α-cristobalite SiO2(101) with 4.9 single silanols per nm², band of the bend of OH bonded to B (mixed with the Si-O stretch of O bonded to B and Si; B-O stretch of O bonded to B and Si; the highest in wavenumber of 3 such; one mode per cell) at the reacting site before the step B-O-H* + Hf(NMe2)4 → B-O-Hf(NMe2)3* + HNMe2 (earlier: BCl3 binds at O-H and loses Cl as HCl, then H2O replaces the grafted group's Cl with OH, releasing HCl (twice)), 1.6 nm² cell | DFT-PBEsol (remark: not checked against measurements; rough, from few k-points) | per-cell infrared absorption intensity summed over x and y in the surface plane 160 km/mol
Ru(0001) with no preadsorbed species, band of the up-and-down vibration of H bonded to three Ru (mixed with the in-plane vibration of H bonded to three Ru; 3 modes per cell) at the reacting site before the step SiH2* → SiH* + H* (earlier: SiH4 dissociates at its bond to H, then the fragment gives H to the face), cell covering 1.0 square nanometres | DFT-PBEsol (remark: not checked against measurements; one H had left the Si atom beforehand, which the equation doesn't show) | IR intensity per cell with the field normal to the surface 0.0 km/mol
H/Si(100)-(2×1) at 1 ML coverage (one H on each dimerized Si), band of the C-C stretch of CH bonded to two C (mixed with the bend of CH bonded to two C; the 2nd highest in wavenumber of 4 such; one mode per cell) at the reacting site after the step Si-H* + SiPh(OMe)3 → Si-SiPh(OMe)2* + MeOH, cell covering 1.2 square nanometres | rev-vdW-DF2 (remark: not checked against measurements; the product may have lower forms) | IR intensity per cell with the field normal to the surface 0.0 km/mol
(SH + H)/Ge(100)-(2×1) with one pair on every dimer and all pairs oriented alike along the row, band of the S-H stretch of weakly hydrogen-bonded SH bonded to Ge (2 modes per cell) at the reacting site before the step S-H* + MoO2Cl2 → S-MoO2Cl* + HCl, cell covering 1.3 square nanometres | rev-vdW-DF2 (remark: not checked against measurements) | IR intensity per cell with the field normal to the surface 0.2 km/mol
Mo(110) with no preadsorbed species, band of the W-F stretch of F bonded to W (one mode per cell) at the reacting site after the step WF6 → WF5* + F*, cell covering 1.1 square nanometres | r2SCAN+rVV10 (remark: not checked against measurements; the product may have lower forms) | IR intensity per cell with the field normal to the surface 110 km/mol
p(2×2)-O on Ir(111) at a quarter monolayer in fcc hollows, band of the Ru-O stretch of O bonded to two Ir and Ru (one mode per cell) at the reacting site after the step RuCp2 → Ru(C5H5)* + C5H5*, cell covering 1.0 square nanometres | r2SCAN+rVV10 (remark: not checked against measurements; the product may have lower forms) | IR intensity per cell with the field normal to the surface 0.1 km/mol
(0001)-oriented β-Si3N4 with 6.0 NH2 and 6.0 NH surface species per nm², band of the C-H stretch of CH3 bonded to N (mixed with the antisymmetric C-H stretch of CH3 bonded to N; the higher in wavenumber of 2 such; 2 modes per cell) at the reacting site before the step N-Hf(NH2)(NMe2)2* + NH3 → N-Hf(NH2)2(NMe2)* + HNMe2 (earlier: Hf(NMe2)4 binds at N-H and loses NMe2 as HNMe2, then NH3 replaces the grafted group's NMe2 with NH2, releasing HNMe2), cell covering 1.5 square nanometres | rev-vdW-DF2 (remark: not checked against measurements) | IR intensity per cell with the field normal to the surface 13 km/mol
amorphous InGaZnO4 with 6.9 OH per nm², band of the O-H stretch of weakly hydrogen-bonded OH bonded to two Zn (one mode per cell) at the reacting site after the step O-H* + MoO2Cl2 → O-MoO2Cl* + HCl, 1.2 nm² cell | DFT-PBEsol (remark: not checked against measurements; one small patch, and a learned potential made the glass; the product may have lower forms) | IR intensity per cell with the field normal to the surface 55 km/mol
hydroxylated (1-102) face of α-Al2O3 with 4.1 singly coordinated and 4.1 multiply coordinated OH groups per nm², band of the O-H stretch of hydrogen-bonded OH bonded to three Al (4 modes per cell) at the reacting site before the step O-H* + HfCl4 → O-HfCl3* + HCl, cell covering 1.2 square nanometres | r2SCAN+rVV10 (remark: not checked against measurements) | IR intensity per cell with the field normal to the surface 590 km/mol
hydroxylated monoclinic HfO2(-111), with 2.3 terminal OH and 2.3 bridging OH per nm², band of the rock of CH3 bonded to C (mixed with the twist of CH2 bonded to Al and C; wag of CH2 bonded to Al and C; the lower in wavenumber of 2 such; 4 modes per cell) at the reacting site after the step O-H* + AlEt3 → O-AlEt2* + C2H6, 1.3 nm² cell | DFT-PBEsol (remark: not checked against measurements; the product may have lower forms) | IR intensity per cell with the field normal to the surface 38 km/mol
AlN(10-10) passivated with one NH2 group on every outermost Al and one H atom on every outermost N, band of the antisymmetric Al-N stretch of NH bonded to three Al (9 modes per cell), cell covering 0.9 square nanometres | rev-vdW-DF2 (remark: not checked against measurements) | IR intensity per cell with the field normal to the surface 3.4 km/mol